formula & case & functional & remark & C_Q(¹⁷O) [MHz] & EFG asymmetry parameter η \\
\hline
a-InGaZnO$_{4}$ cooled at a rate of 270 × 10¹² K/s & O atom (bonded to 1 In and 2 Ga; 4.00 Å from the defect) at an O vacancy (charge 0; the missing O was bonded to 1 In, 1 Ga and 2 Zn; nearest metals Ga at 1.7 Å, In at 1.8 Å, Zn at 2.5 Å, Zn at 2.6 Å and Ga at 3.4 Å) & DFT-r2SCAN & such values missed their lab check; a learned potential made the glass & 5.23 & 0.46 \\